First-principles data

compound; space group; functional; bulk elastic modulus [GPa]
bismuth samarium copper oxide BiSmCuO4; I4mm, tetragonal; MACE-MPA-0 (machine-learned potential); 99